Rb₂CrCl₂Br₂ (I4/mmm), NM calculation
functional: MVS
mean density of states in a window of roughly ±0.4 eV centred on EF: 0.912 states/eV per atom

Sc₃SbO₃ (C2/m)
functional: DFT-r2SCAN
mean density of states in a window of roughly ±0.4 eV centred on EF: 0.203 states/eV per atom

Cu5Ag5Sn2 (Pmmm), on the lattice of Ag5Pd5Sn2
functional: MS-B86bl
mean density of states in a window of roughly ±0.4 eV centred on EF: 0.304 states/eV per atom

manganese copper antimonide Mn₂Cu₉Sb (P4/mmm), external pressure of 4.5 GPa
functional: DFT-r2SCAN
mean density of states in a window of roughly ±0.4 eV centred on EF: 0.342 states/eV per atom
spin polarization P close to the Fermi level: -27.79 %
largest local magnetic moment (spin contribution): 3.935 Bohr magnetons

Mn₃SeO₈ (P2)
functional: DFT-PBEsol
remark: not the ground state; doubtful: the average over energy may be far from the value at the Fermi level itself, and can even change the other way
mean density of states in a window of roughly ±0.4 eV centred on EF: 0.340 states/eV per atom
spin polarization P close to the Fermi level: -33.09 %

HfSnS₂Te₂ (Imma), (001) plane strained biaxially by +2.4%
functional: DFT-PBEsol
mean density of states in a window of roughly ±0.4 eV centred on EF: 0.340 states/eV per atom
elastic strain energy: 4.672 meV per atom
mean in-plane stress (negative in compression): 1.131 GPa

FeTi2S4 (Fd-3m), at 2 GPa
functional: optB88-vdW
mean density of states in a window of roughly ±0.4 eV centred on EF: 0.917 states/eV per atom
largest local magnetic moment (spin contribution): 2.696 Bohr magnetons

hafnium zirconium carbide Hf₃ZrC₂ (Pm)
functional: vdW-DF
mean density of states in a window of roughly ±0.4 eV centred on EF: 0.552 states/eV per atom